Calculated properties

orthorhombic Ti8NbWN10 in Cmmm; PET-OMAD-S (machine-learned potential); Debye temperature from elastic constants 725.5 K
rhombohedral ordered Cd0.8Hg0.2S0.8Se0.2 (11-20) in R3m, 8.3 Å slab; r2SCAN meta-GGA; ionization potential 6.08 eV
As2Te3, Cl substituting for Te (3-fold site) in a sheet, 8.33% Cl; HISS (remark: doubtful); net spin magnetic moment per cell 0.500 Bohr magnetons; largest on-site spin moment 0.102 Bohr magnetons
hexagonal Mg2Ga in P-62c, Sn atom occupying a Mg lattice site (13-fold site), with 2.78% tin; DFT (PBEsol); unit cell dimension a 7.801 Å; cell parameter along the c axis 6.761 Å; average distance from the dopant site to its 13 nearest neighbors 3.152 Å; ΔV/V (per-atom volumes) 0.255 %